Calculated properties

formula  system  method  result
first intermediate in the aqueous cleavage of the Ge-O bond of Ge(OH)3-OSiH3 (a cluster model of SiGe's oxide) by H3PO4  6 further explicit waters, etchant at 1 mol/L, associative path; at this point: adduct  ωB97M-V/SMD//B3LYP-D4  Ge-O WBO (bond to leaving group) 0.61; q_IAO(central Ge) 1.73 e; IAO-derived partial atomic charge on the O being displaced -1.01 e
the first intermediate in the aqueous cleavage of the Ge-O bond of Ge(OH)-OGeOH (a cluster model of GeO) by HF2⁻  3 further explicit waters, etchant at 1 mol/L, associative path; at this point: adduct  ωB97M-V/SMD//B3LYP-D4  Ge-O WBO (bond to leaving group) 0.66; q_IAO(central Ge) 0.82 e; IAO-derived partial atomic charge on the O being displaced -0.90 e; Ge-F Wiberg bond order (new bond) 0.50
intermediate in the aqueous cleavage of the Ge-O bond of Ge(GeH3)(OH)2-OGeH3 (a cluster model of germanium's native oxide) by water  3 further explicit waters, in pure water, associative path; at this point: adduct  ωB97M-V/SMD//B3LYP-D4  Ge-O WBO (bond to leaving group) 0.21; q_IAO(central Ge) 1.32 e; IAO-derived partial atomic charge on the O being displaced -0.83 e
TS2 (Ge–O hydrolysis by H2O, GeO2 model cluster Ge(OH)3-OGe(OH)3, aqueous phase)  1 further explicit water, in pure water, associative path; at this point: Ge-O breaks and 2 H transfers  ωB97M-V/SMD//B3LYP-D4  Ge-O WBO (bond to leaving group) 0.51; q_IAO(central Ge) 1.73 e; IAO-derived partial atomic charge on the O being displaced -0.94 e
the second intermediate in the aqueous cleavage of the Ge-O bond of Ge(OH)3-OGe(OH)3 (a cluster model of GeO2) by acid hydrolysis with H3O⁺  2 further explicit waters, etchant at 1 mol/L, associative path; at this point: adduct  ωB97M-V/SMD//B3LYP-D4  Ge-O WBO (bond to leaving group) 0.44; q_IAO(central Ge) 1.76 e; IAO-derived partial atomic charge on the O being displaced -0.79 e